Calculated properties

W4B4Se11S (space group P-3m1) by r²SCAN+rVV10 with the gap of HSE06, with independent particles => highest principal refractive index n_max (1550 nm) 3.41